Within r2SCAN+rVV10, a SnS-type PbSnSeTe monolayer with Sn and Te on top and Pb and Se on the bottom (second-lowest form kept from a search in a 2×2 cell, on the polar form's lattice, space group P4mm) (remark: not checked against measurements; only roughly relaxed, and may have returned to the polar or another known form) is found to have a ΔE vs. the polar structure of 3.00 meV per 4-atom cell, an absolute value of the vacuum-level step across it of 0.51 V and a vertical centre-to-centre distance between the highest and lowest atoms of 2.97 angstrom.
a SnS-type SnGeSSe monolayer with Ge and S on top and Sn and Se on the bottom (in a form with the polar displacement turned along the zigzag axis, on the polar form's lattice) was studied in DFT (r2SCAN) (remark: not checked against measurements), where its ΔE vs. the polar structure equals 666.71 meV per 4-atom cell.